Relaxed structures from a DFT study of these cases:
- C on O's site with added H near the interface of amorphous SiO2 on β-Ga2O3(-201)
- C on O's site near the interface of amorphous SiO2 on β-Ga2O3(-201)

They can include metastable forms and reference structures, such as a clean host or a free molecule. Learned potentials proposed many of the starting structures, and made any amorphous part.

A periodic cell (CGa60O155Si33, charge +1, net moment 1 μB), relaxed in r2SCAN:
249
Lattice="10.5862 0 0 0.3246 10.5813 0 0 0 27.0751" pbc="T T T"
Ga 4.107 6.823 0.312
Ga 8.006 0.583 0.37
Ga 10.276 2.884 0.631
Ga 1.775 4.751 0.687
O 9.793 1.103 0.834
O 3.527 5.152 0.86
O 5.831 7.16 0.909
O 8.06 9.381 0.88
O 8.992 6.543 1.048
O 1.431 3.026 1.141
O 2.07 0.324 1.224
Ga 6.388 8.829 1.308
O 10.785 8.874 1.25
O 6.954 1.627 1.412
O 3.043 7.987 1.384
O 4.12 2.369 1.479
O 6.304 4.47 1.464
O 5.14 10.097 1.512
O 9.084 3.857 1.569
O 0.848 5.966 1.683
Ga 4.569 4.076 2.221
Ga 9.056 8.428 2.237
Ga 0.174 0.064 2.262
Ga 5.324 1.197 2.328
Ga 7.456 3.229 2.294
Ga 6.592 6.097 2.338
Ga 2.484 2.083 2.415
Ga 1.49 7.531 2.43
Ga 3.535 9.592 2.412
Ga 9.711 5.45 2.533
O 7.219 7.982 2.968
O 9.545 10.028 3.231
O 0.804 1.501 3.323
O 1.727 9.293 3.328
O 5.794 2.858 3.448
O 3.002 3.654 3.433
O 7.973 5.309 3.449
O 5.097 5.658 3.413
O 10.066 7.273 3.41
O 3.493 0.726 3.461
O 6.366 0.083 3.628
O 8.542 2.268 3.647
O 0.146 4.372 3.74
O 4.546 8.523 3.68
O 2.329 6.518 3.798
Ga 8.052 0.576 4.113
Ga 10.241 2.67 4.179
Ga 1.859 4.801 4.247
Ga 6.212 9.019 4.242
Ga 4.053 6.859 4.268
Ga 5.603 3.065 5.245
Ga 1.572 9.395 5.217
Ga 3.415 0.923 5.3
Ga 7.788 5.216 5.289
Ga 9.958 7.303 5.273
O 5.095 1.397 5.872
O 7.292 3.542 5.857
O 9.475 5.64 5.901
O 1.044 7.754 5.87
O 3.237 9.825 5.864
O 0.096 0.017 6.003
O 7.926 0.661 5.984
O 6.595 6.408 6.023
O 8.748 8.485 5.992
O 2.289 2.128 6.128
O 10.118 2.805 6.059
O 4.466 4.219 6.129
O 1.695 4.903 6.119
O 3.855 7.013 6.12
O 6.027 9.137 6.074
Ga 6.128 0.29 7.031
Ga 8.365 2.421 6.985
Ga 9.423 10.026 7.007
Ga 0.71 1.538 7.089
Ga 2.9 3.666 7.144
Ga 10.515 4.541 7.113
Ga 5.065 5.792 7.093
Ga 2.09 6.658 7.1
Ga 7.226 7.903 7.097
Ga 4.239 8.788 7.138
O 9.525 1.184 8.036
O 6.841 1.786 8.023
O 3.284 5.402 8.149
O 5.448 7.526 8.112
O 2.687 8.195 8.134
O 7.624 9.646 8.066
O 4.891 10.345 8.131
O 1.107 3.306 8.175
O 8.948 3.94 8.167
O 0.548 6.067 8.154
O 1.724 0.497 8.348
O 6.12 4.736 8.318
O 8.259 6.818 8.312
O 10.415 8.955 8.262
O 3.966 2.635 8.468
Ga 5.721 3.007 8.718
Ga 9.953 7.28 8.825
Ga 7.795 5.157 8.936
Ga 1.513 9.404 8.853
Ga 3.408 0.936 8.969
Ga 9.14 1.445 9.863
Ga 7.4 9.812 9.92
Ga 0.878 3.395 10.039
Ga 3.123 5.485 9.998
Ga 5.265 7.616 9.972
O 6.966 8.103 10.43
O 9.097 10.296 10.415
O 6.503 3.054 10.514
O 4.844 5.88 10.512
O 0.253 1.777 10.603
O 2.578 3.845 10.636
O 9.823 7.339 10.692
O 4.168 8.861 10.709
O 1.291 9.455 10.7
O 3.106 1.138 10.791
C 7.814 2.626 10.845
O 7.609 5.342 10.817
O 2.027 6.75 10.777
O 5.959 0.297 10.912
O 10.326 4.578 10.977
Ga 7.994 7.074 11.614
Ga 10.165 9.214 11.564
Ga 0.476 6.188 11.695
Ga 1.402 0.671 11.834
Ga 2.645 8.358 11.756
Ga 5.801 5.032 11.942
Ga 4.61 10.425 11.919
Ga 8.716 4.089 11.988
Ga 3.401 2.787 12.051
Ga 6.476 1.646 12.179
O 8.641 8.655 12.499
O 10.361 0.124 12.691
O 4.742 1.665 12.719
O 6.356 6.593 12.714
O 2.904 10.012 12.679
O 4.198 4.4 12.772
O 0.7 7.871 12.828
O 1.844 2.274 12.958
O 1.413 5.146 13.016
O 8.943 5.938 12.984
O 3.618 7.273 13.023
O 6.864 3.789 13.231
O 5.642 9.441 13.263
O 9.629 3.002 13.37
O 7.514 0.696 13.471
Ga 9.269 1.22 13.568
Ga 3.086 5.661 13.593
Ga 7.433 9.448 13.579
Ga 0.775 3.556 13.73
Ga 5.296 7.702 13.773
Si 8.399 6.603 14.448
Si 0.549 7.909 14.456
O 7.376 7.881 14.614
Si 6.937 3.952 14.879
O 9.769 7.265 15.049
O 0.849 9.415 14.959
O 1.644 6.892 15.07
O 7.786 5.299 15.228
O 0.674 4.218 15.437
O 4.777 7.261 15.448
O 9.325 0.587 15.515
O 7.612 2.595 15.514
O 5.465 4.041 15.562
O 3.095 5.159 15.616
Si 1.454 5.52 15.94
Si 0.533 10.485 16.109
O 1.186 1.173 16.312
Si 8.082 1.34 16.404
O 3.22 2.824 16.443
Si 4.13 4.149 16.441
Si 4.821 8.08 16.797
O 3.892 9.438 16.847
O 6.903 0.339 16.861
O 6.358 8.508 17.158
Si 2.122 2.053 17.341
O 0.92 5.946 17.375
O 0.416 9.635 17.45
O 8.922 1.756 17.697
O 4.386 4.644 17.959
O 4.209 7.217 18.041
Si 6.752 9.813 18.011
O 8.065 4.152 18.174
O 3.029 1.118 18.266
O 1.268 2.997 18.34
Si 3.802 10.165 18.309
O 9.1 6.447 18.68
Si 4.821 5.962 18.843
O 6.428 6.136 18.789
Si 10.721 6.302 18.751
O 5.366 10.183 18.822
Si 8.437 2.748 18.875
Si 0.956 9.258 18.947
O 7.996 9.553 19.018
Si 7.859 5.483 19.087
O 2.546 9.494 19.117
O 0.707 7.704 19.261
O 7.069 2.178 19.533
Si 0.599 3.492 19.751
O 0.501 5.104 19.754
O 9.697 2.858 19.869
O 10.533 10.144 19.862
Si 8.987 9.814 20.29
O 4.271 5.944 20.357
O 7.862 4.994 20.625
Si 6.915 1.569 21.045
O 8.067 0.457 21.133
O 1.396 3.098 21.07
O 5.454 0.919 21.25
O 9.1 8.557 21.302
O 3.296 10.312 21.713
Si 7.276 4.375 22.014
Si 4.371 5.621 21.964
O 7.304 2.757 22.058
Si 4.12 0.839 22.164
O 3.524 2.321 22.206
O 5.713 4.744 22.165
Si 2.322 3.365 22.367
O 3.012 4.826 22.369
O 0.884 8.803 22.53
Si 9.824 8.661 22.763
Si 2.159 9.797 22.821
O 4.513 6.907 22.937
O 8.256 4.937 23.154
O 1.184 0.602 23.308
O 9.275 10.013 23.484
O 9.323 7.351 23.571
O 4.577 0.505 23.675
O 1.443 3.117 23.731
O 3.072 9.207 24.012
Si 8.269 6.229 24.13
O 6.734 6.655 24.261
Si 0.904 1.736 24.401
Si 5.221 7.19 24.404
Si 4.408 9.908 24.648
O 9.91 1.61 24.74
O 5.521 8.768 24.699
Si 8.994 0.241 24.884
O 8.728 5.791 25.599
O 4.278 6.656 25.587
O 7.672 0.706 25.655
O 1.644 1.441 25.829
O 9.941 9.692 25.891
O 4.077 10.514 26.113
O 0.253 7.218 26.29
O 1.82 9.374 26.319
Si 2.254 0.179 26.664
O 10.726 4.62 26.701
Si 0.389 8.77 26.674
Si 9.806 6.032 26.755

A periodic cell (CGa60O155Si33, charge +4), relaxed in r2SCAN:
249
Lattice="10.5862 0 0 0.3246 10.5813 0 0 0 27.0751" pbc="T T T"
Ga 8.034 0.483 0.306
Ga 4.131 6.729 0.25
Ga 10.312 2.806 0.547
Ga 1.783 4.69 0.632
O 9.793 1.044 0.833
O 3.528 5.087 0.888
O 5.825 7.061 0.927
O 8.071 9.295 0.86
O 9.031 6.477 1.043
O 2.06 0.297 1.204
O 1.418 3.008 1.213
Ga 6.395 8.737 1.211
O 10.808 8.803 1.217
O 3.064 7.913 1.316
O 7.005 1.525 1.399
O 4.125 2.294 1.425
O 6.336 4.419 1.442
O 5.144 10.009 1.43
O 9.152 3.752 1.595
O 0.881 5.864 1.707
Ga 4.591 3.997 2.131
Ga 5.335 1.101 2.214
Ga 7.491 3.153 2.214
Ga 9.075 8.319 2.179
Ga 0.514 10.575 2.207
Ga 1.522 7.464 2.347
Ga 3.542 9.517 2.329
Ga 2.499 1.999 2.382
Ga 6.602 6.031 2.355
Ga 9.736 5.372 2.508
O 7.227 7.903 2.954
O 9.563 9.93 3.185
O 0.806 1.414 3.335
O 5.823 2.774 3.342
O 1.748 9.208 3.269
O 3.5 0.65 3.422
O 10.063 7.179 3.403
O 3.086 3.538 3.477
O 7.991 5.227 3.464
O 5.142 5.54 3.483
O 6.32 0.03 3.598
O 4.533 8.464 3.649
O 8.501 2.221 3.704
O 0.15 4.333 3.805
O 2.349 6.469 3.77
Ga 8.039 0.477 3.962
Ga 10.236 2.609 4.099
Ga 1.904 4.736 4.131
Ga 4.074 6.798 4.227
Ga 6.206 8.948 4.184
Ga 5.574 2.996 5.069
Ga 1.59 9.28 5.129
Ga 3.386 0.872 5.245
Ga 9.964 7.176 5.24
Ga 7.753 5.133 5.281
O 3.216 9.777 5.84
O 7.911 0.468 5.876
O 5.064 1.379 5.869
O 7.226 3.468 5.929
O 1.039 7.665 5.853
O 0.416 10.463 5.924
O 9.431 5.534 5.964
O 8.749 8.314 6.019
O 6.025 9.05 6.042
O 2.233 2.071 6.103
O 10.046 2.771 6.068
O 1.776 4.837 6.061
O 6.582 6.306 6.077
O 3.856 6.945 6.102
O 4.602 4.009 6.33
Ga 8.317 2.112 6.719
Ga 10.674 4.507 6.916
Ga 9.456 9.84 6.93
Ga 6.1 0.165 6.987
Ga 0.706 1.376 6.991
Ga 5.027 5.813 7.144
Ga 2.091 6.637 7.102
Ga 7.223 7.806 7.107
Ga 4.228 8.756 7.098
Ga 2.796 3.591 7.193
Ga 5.527 3.035 7.839
O 9.549 1.045 7.887
O 6.804 1.744 7.921
O 7.642 9.576 8.035
O 0.515 5.995 8.117
O 5.448 7.511 8.132
O 2.706 8.144 8.132
O 4.871 10.302 8.096
O 0.964 3.321 8.192
O 3.255 5.376 8.15
O 1.686 0.423 8.341
O 10.409 8.844 8.279
O 3.859 2.579 8.427
O 5.975 4.705 8.434
O 8.226 6.649 8.374
Ga 9.921 7.173 8.888
Ga 1.511 9.312 8.874
Ga 3.384 0.88 8.976
O 8.455 3.638 9.113
Ga 7.451 5.279 9.275
Ga 9.533 1.167 9.731
C 8.291 2.687 9.946
Ga 7.452 9.804 9.88
Ga 3.151 5.551 10.01
Ga 5.248 7.707 9.991
Ga 0.852 3.501 10.095
O 6.986 8.11 10.412
O 9.151 10.247 10.418
O 0.437 1.786 10.579
O 2.575 3.919 10.64
O 4.852 5.979 10.579
O 2.012 6.813 10.746
O 4.16 8.955 10.698
O 1.287 9.462 10.716
O 6 0.339 10.801
O 3.138 1.154 10.788
O 9.783 7.336 10.759
O 7.507 2.867 10.967
O 10.243 4.622 11.085
O 7.48 5.406 11.112
Ga 0.505 6.248 11.727
Ga 10.204 9.233 11.668
Ga 7.942 7.232 11.773
Ga 2.643 8.432 11.756
Ga 1.466 0.751 11.907
Ga 4.608 10.526 11.88
Ga 6.521 1.608 12.05
Ga 3.42 2.949 12.08
Ga 5.708 5.284 12.184
Ga 8.674 4.406 12.347
O 8.611 8.807 12.546
O 4.824 1.847 12.586
O 10.381 0.23 12.684
O 2.936 10.075 12.705
O 6.3 6.862 12.83
O 4.155 4.548 12.894
O 0.671 7.938 12.883
O 1.886 2.363 12.974
O 1.435 5.213 13.018
O 3.582 7.374 13.021
O 8.911 6.14 13.158
O 9.643 3.079 13.339
O 6.966 4.011 13.331
O 5.654 9.636 13.277
O 7.551 0.829 13.387
Ga 9.31 1.291 13.646
Ga 7.437 9.591 13.688
Ga 0.808 3.633 13.761
Ga 3.028 5.828 13.774
Ga 5.176 7.949 13.836
Si 0.566 7.993 14.529
Si 8.397 6.781 14.659
O 7.408 8.075 14.75
Si 6.975 4.076 15.015
O 0.894 9.502 14.985
O 1.65 6.908 15.07
O 9.801 7.402 15.197
O 7.791 5.447 15.386
O 9.324 0.65 15.518
O 0.656 4.289 15.451
O 4.696 7.373 15.459
O 7.65 2.684 15.555
O 5.472 4.138 15.603
O 3.082 5.221 15.715
Si 1.435 5.563 16.027
Si 0.553 10.558 16.157
O 1.181 1.262 16.32
O 3.241 2.857 16.434
Si 8.091 1.41 16.46
Si 4.138 4.186 16.507
O 6.907 0.396 16.86
Si 4.765 8.135 16.86
O 3.825 9.478 16.914
O 6.306 8.57 17.166
Si 2.131 2.123 17.363
O 0.873 6.027 17.418
O 0.426 9.702 17.483
O 8.972 1.803 17.722
O 4.389 4.649 18.024
Si 6.731 9.866 18.023
O 4.187 7.214 18.066
O 8.105 4.188 18.206
O 3.014 1.186 18.298
O 1.293 3.107 18.33
Si 3.774 10.232 18.371
O 6.427 6.162 18.799
Si 10.711 6.363 18.836
O 9.094 6.488 18.758
O 5.352 10.246 18.836
Si 8.494 2.791 18.922
Si 4.823 5.983 18.897
Si 0.931 9.331 19.006
O 7.983 9.575 18.999
Si 7.855 5.509 19.131
O 2.519 9.578 19.186
O 0.701 7.773 19.305
O 7.127 2.191 19.541
Si 0.66 3.547 19.785
O 0.542 5.16 19.813
O 9.76 2.9 19.905
O 10.474 10.21 19.888
Si 8.935 9.82 20.306
O 4.276 5.965 20.406
O 7.83 4.996 20.656
Si 6.873 1.594 21.045
O 1.518 3.1 21.052
O 7.932 0.397 21.177
O 5.351 1.083 21.18
O 9.098 8.532 21.274
O 3.253 10.394 21.725
Si 7.254 4.368 22.044
Si 4.365 5.632 22.014
O 7.303 2.753 22.073
Si 4.12 0.862 22.203
O 5.696 4.74 22.22
Si 2.313 3.381 22.439
O 3.008 4.84 22.431
O 3.491 2.301 22.515
O 0.896 8.818 22.492
Si 9.846 8.632 22.721
Si 2.151 9.818 22.823
O 4.529 6.932 22.972
O 8.243 4.925 23.179
O 1.159 0.579 23.412
O 9.388 7.318 23.55
O 9.273 9.969 23.453
O 4.747 0.311 23.588
O 1.309 3.153 23.728
O 3.083 9.195 23.986
Si 8.29 6.241 24.105
O 6.786 6.762 24.238
Si 0.804 1.77 24.407
Si 5.234 7.148 24.442
Si 4.405 9.889 24.649
O 9.809 1.602 24.732
Si 8.952 0.193 24.84
O 5.402 8.688 24.985
O 7.616 0.606 25.626
O 8.726 5.792 25.589
O 4.334 6.425 25.568
O 1.475 1.523 25.905
O 9.922 9.66 25.882
O 3.679 0.106 26.013
O 0.298 7.17 26.285
O 1.816 9.395 26.288
Si 2.196 0.235 26.614
Si 0.402 8.74 26.623
O 0.148 4.566 26.677
Si 9.824 5.996 26.713

A periodic cell (CGa60O155Si33, charge +3, net moment 1 μB), relaxed in r2SCAN:
249
Lattice="10.5862 0 0 0.3246 10.5813 0 0 0 27.0751" pbc="T T T"
Ga 8.026 0.55 0.3
Ga 4.12 6.783 0.281
Ga 10.308 2.87 0.555
Ga 1.79 4.739 0.642
O 9.789 1.105 0.813
O 8.075 9.36 0.843
O 3.531 5.137 0.899
O 5.829 7.126 0.909
O 9.023 6.551 1.029
O 2.065 0.341 1.201
O 1.421 3.051 1.193
Ga 6.402 8.8 1.217
O 10.803 8.879 1.214
O 6.969 1.601 1.341
O 3.052 7.968 1.328
O 4.11 2.353 1.427
O 6.322 4.471 1.426
O 5.144 10.065 1.431
O 9.116 3.847 1.516
O 0.863 5.948 1.649
Ga 0.175 0.061 2.214
Ga 5.332 1.165 2.213
Ga 7.487 3.205 2.181
Ga 4.587 4.05 2.155
Ga 9.072 8.403 2.186
Ga 6.607 6.085 2.327
Ga 3.539 9.572 2.334
Ga 2.492 2.063 2.394
Ga 1.501 7.518 2.372
Ga 9.732 5.434 2.484
O 7.23 7.975 2.936
O 9.551 10.012 3.194
O 0.811 1.473 3.319
O 5.813 2.828 3.331
O 1.75 9.269 3.277
O 3.508 0.699 3.413
O 8.002 5.316 3.424
O 10.098 7.261 3.369
O 3.067 3.601 3.481
O 5.146 5.601 3.458
O 6.347 0.101 3.586
O 8.527 2.281 3.61
O 4.54 8.516 3.641
O 0.147 4.372 3.729
O 2.349 6.497 3.751
Ga 8.049 0.574 4.03
Ga 10.239 2.66 4.121
Ga 1.874 4.778 4.179
Ga 4.072 6.845 4.211
Ga 6.212 9.023 4.169
Ga 5.622 3.043 5.076
Ga 1.61 9.355 5.14
Ga 3.415 0.925 5.234
Ga 7.787 5.204 5.243
Ga 9.992 7.256 5.211
O 7.259 3.54 5.836
O 1.071 7.726 5.825
O 3.244 9.833 5.844
O 7.937 0.643 5.926
O 5.086 1.426 5.85
O 9.462 5.629 5.903
O 8.769 8.431 5.929
O 0.451 10.552 5.927
O 10.107 2.781 6.021
O 6.604 6.376 6.039
O 6.045 9.139 6.022
O 2.269 2.109 6.074
O 1.708 4.883 6.073
O 3.876 6.986 6.081
O 4.622 4.057 6.327
Ga 8.37 2.391 6.931
Ga 9.472 9.96 6.878
Ga 6.154 0.281 6.964
Ga 0.725 1.475 7.002
Ga 2.091 6.652 7.048
Ga 7.262 7.876 7.029
Ga 2.782 3.643 7.137
Ga 10.485 4.517 7.077
Ga 5.07 5.869 7.132
Ga 4.258 8.815 7.082
O 9.554 1.113 7.938
O 6.78 1.86 7.947
Ga 5.497 3.133 7.888
O 7.686 9.635 7.96
O 1.056 3.29 8.147
O 3.269 5.402 8.086
O 0.555 6.025 8.15
O 5.467 7.599 8.084
O 2.739 8.171 8.131
O 4.928 10.358 8.133
O 8.928 3.894 8.154
O 10.474 8.868 8.157
O 1.714 0.473 8.35
O 3.84 2.635 8.438
O 6.06 4.784 8.424
O 8.231 6.815 8.362
Ga 9.957 7.242 8.828
Ga 1.528 9.358 8.843
Ga 7.785 5.104 8.943
Ga 3.405 0.927 8.98
Ga 9.405 1.172 9.752
Ga 7.65 9.671 9.773
Ga 3.04 5.578 9.905
Ga 5.185 7.816 9.912
Ga 0.847 3.441 10.001
O 9.359 10.015 10.239
O 4.68 6.138 10.464
O 6.894 8.206 10.476
O 6.705 0.745 10.603
C 7.637 1.621 10.599
O 0.319 1.784 10.575
O 2.522 3.946 10.609
O 1.953 6.825 10.726
O 9.772 7.283 10.722
O 1.32 9.468 10.711
O 3.146 1.181 10.831
O 7.64 5.246 10.841
O 4.159 9.068 10.75
O 10.272 4.542 11.008
O 7.509 2.57 11.463
Ga 7.901 7.071 11.64
Ga 0.472 6.181 11.664
Ga 2.623 8.398 11.74
Ga 10.21 9.13 11.65
Ga 5.516 5.106 11.8
Ga 1.348 0.719 11.871
Ga 3.356 2.913 12.019
Ga 8.709 4.254 12.119
Ga 4.431 10.504 12.107
O 8.569 8.713 12.466
O 6.269 6.581 12.636
O 10.262 0.179 12.664
O 4.674 1.663 12.743
O 2.772 10.046 12.774
O 1.809 2.323 12.924
O 4.062 4.463 12.946
O 0.655 7.896 12.857
Ga 6.353 2.143 13.005
O 1.351 5.197 13.009
O 3.567 7.333 13
O 8.849 5.978 13.079
O 5.632 9.491 13.184
O 9.593 3.022 13.341
O 7.465 0.765 13.643
O 6.941 3.766 13.623
Ga 7.41 9.506 13.595
Ga 9.264 1.237 13.695
Ga 0.756 3.598 13.729
Ga 2.979 5.785 13.732
Ga 5.277 7.719 13.734
Si 0.539 7.939 14.495
Si 8.371 6.668 14.551
O 7.295 7.904 14.573
O 0.877 9.438 14.979
O 1.602 6.842 15.058
O 9.726 7.388 15.089
Si 7.005 4.031 15.254
O 0.664 4.216 15.443
O 7.836 5.409 15.444
O 4.712 7.307 15.401
O 9.366 0.615 15.59
O 7.668 2.641 15.799
O 5.505 4.13 15.835
O 3.063 5.196 15.806
Si 1.417 5.501 16.028
Si 0.583 10.478 16.173
O 1.238 1.156 16.358
O 3.253 2.806 16.479
Si 8.143 1.31 16.578
Si 4.095 4.166 16.614
Si 4.801 8.061 16.799
O 6.945 0.3 16.925
O 3.872 9.416 16.89
O 6.349 8.48 17.124
Si 2.167 2.033 17.4
O 0.799 5.982 17.395
O 0.448 9.597 17.484
O 9.016 1.666 17.858
O 4.229 7.16 18.029
Si 6.759 9.743 18.04
O 8.207 4.131 18.231
O 4.282 4.598 18.153
O 3.078 1.101 18.317
O 1.298 2.997 18.362
Si 3.81 10.135 18.365
O 6.428 6.041 18.779
Si 10.7 6.307 18.84
O 9.084 6.463 18.802
Si 4.817 5.952 18.923
O 5.379 10.104 18.858
Si 8.536 2.736 18.985
Si 0.955 9.25 19.01
O 8.003 9.456 19.025
Si 7.871 5.444 19.147
O 2.546 9.49 19.171
O 0.725 7.697 19.328
O 7.124 2.217 19.576
Si 0.684 3.485 19.807
O 0.551 5.095 19.794
O 10.503 10.142 19.883
O 9.788 2.844 19.987
Si 8.96 9.771 20.311
O 4.308 6.032 20.442
O 7.839 4.94 20.672
O 7.963 0.388 21.135
Si 6.883 1.574 21.061
O 1.572 3.076 21.06
O 5.368 1.041 21.176
O 9.114 8.509 21.306
O 3.26 10.389 21.729
Si 4.387 5.65 22.038
O 7.295 2.722 22.114
Si 7.26 4.341 22.074
Si 4.135 0.848 22.206
O 5.706 4.736 22.229
Si 2.355 3.378 22.449
O 3.032 4.844 22.429
O 3.539 2.304 22.517
O 0.903 8.819 22.526
Si 9.851 8.634 22.757
Si 2.162 9.821 22.842
O 4.545 6.941 23
O 8.246 4.922 23.196
O 1.182 0.594 23.407
O 9.27 9.986 23.451
O 4.766 0.306 23.589
O 9.383 7.322 23.577
O 1.343 3.163 23.725
O 3.104 9.2 23.995
Si 8.293 6.236 24.135
O 6.784 6.747 24.265
Si 0.823 1.785 24.406
Si 5.241 7.16 24.477
O 9.822 1.633 24.692
Si 4.422 9.899 24.665
Si 8.959 0.231 24.832
O 5.429 8.705 24.994
O 7.624 0.654 25.608
O 8.738 5.792 25.608
O 4.317 6.464 25.592
O 1.492 1.544 25.893
O 9.942 9.715 25.868
O 3.691 0.13 26.013
O 0.285 7.232 26.265
O 1.827 9.429 26.282
Si 2.208 0.266 26.623
Si 0.406 8.792 26.629
O 0.176 4.619 26.657
Si 9.842 6.042 26.727
